Computed values

r2SCAN+rVV10 run on Pca2_1 HfO₂ (110) slab in vacuum (8 cation layers), polar c axis, coverage of 3 NH₃ per 36 Å² on each face (remark: not checked against measurements) finished: effective coordination number in cation layer 1 (counted from the surface, mean of both faces) = 6.4, effective coordination number in cation layer 2 (counted from the surface, mean of both faces) = 6.7, effective coordination number in cation layer 3 (counted from the surface, mean of both faces) = 6.8, effective coordination number in cation layer 4 (counted from the surface, mean of both faces) = 6.8
transition-state theory on ωB97M-V//r2SCAN+rVV10 run on methylated amorphous SiO2 (a model of SiOCH), with 2.8 Si-CH3 and 1.4 OH per nm², reaction O-H* + MoO2Cl2 → O-MoO2Cl* + HCl at a full inhibitor layer of (dimethylamino)trimethylsilane (bound by SiMe3(NMe2) + H* → SiC3H9* + C2H7N; 0.7 per nm²), 1.45 nm² cell, gas at 10 Pa (remark: not checked against measurements; one patch of a glass that a learned potential made; the slab may have a lower form; with estimated vibrations) finished: Arrhenius activation energy of the reaction from the adsorbed state (400 °C) = 1.06 eV, log10 of the rate constant of the reaction from the adsorbed state in s⁻¹ (400 °C) = 4.6, log10 of the reverse rate constant in s⁻¹ (400 °C) = 7.6, Arrhenius activation energy of desorption of the gaseous product (400 °C) = 0.25 eV, log10 of the rate constant of desorption of the gaseous product in s⁻¹ (400 °C) = 13.0, log10 of the reaction probability per collision (400 °C) = -9.2
rev-vdW-DF2 run on a 3-atom Co cluster on bare Si(100), with buckled dimers (p(2×2)), unreacted with the surface (remark: the same calculation in r2SCAN+rVV10 missed its lab check; an atom lies within the surface; rests on an intact structure that is metastable against reacting with the surface; the flat form isn't level) finished: energy of the heaped or upright form less the flat-lying form = -0.97 eV
HSE run on orthorhombic Mo₂C, r²SCAN geometry, a < c < b setting finished: ballistic conductance per area (across the (111) plane) = 0.715 ×10¹⁵ S/m²
r2SCAN+rVV10 run on magnesium- and hafnium-codoped wurtzite GaN, with 8.33% and 8.33% of cation sites occupied, respectively, film orientation (0001), 0% biaxial strain, Ga₄₀Mg₄Hf₄N₄₈ simulation cell, one quasi-random structure finished: effective coordination number of Ga = 4.0, mean bond length of Ga = 1.949 Å, effective coordination number of Mg = 4.0, mean bond length of Mg = 2.057 Å, effective coordination number of Hf = 4.0, mean bond length of Hf = 2.040 Å
LAK run on rhombohedral Zr₃O (space group R32), relaxed using the r2SCAN functional finished: mean Fermi velocity = 2.60 ×10⁵ m/s
LAK on r2SCAN geometries run on a-In-Zn-O (cation ratio In:Zn = 1:5), O atom (bonded to 1 In and 3 Zn; 3.44 Å from the defect) at interstitial H (charge -1; as H on metal; nearest metals Zn at 1.6 Å, Zn at 1.7 Å, Zn at 2.7 Å, Zn at 2.7 Å and Zn at 2.8 Å) (remark: such values missed their lab check; a learned potential made the glass; usually not the lowest form at this charge; the sign means little, as η is near 1) finished: quadrupole coupling C_Q of ¹⁷O = -2.68 MHz
harmonic transition-state theory on r2SCAN+rVV10//rev-vdW-DF2 run on reaction Al(CH3CH(CH2)CH3)2(EtCp)* → Al(CH3CH(CH2)CH3)(EtCp)* + CH3CH(CH2)CH3* on Al/Ir-terminated IrAl(110) (remark: the same calculation in rev-vdW-DF2 missed its lab check on barriers; only an estimate, as no saddle converged) finished: log10 of the forward rate constant in s⁻¹ (200 °C) = 7.5, log10 of the forward rate constant in s⁻¹ (300 °C) = 8.5, log10 of the forward rate constant in s⁻¹ (400 °C) = 9.3, log10 of the backward rate constant in s⁻¹ (300 °C, per site at unit coverages) = 4.3, log10 of the reaction probability per collision from the gas (300 °C) = 0.0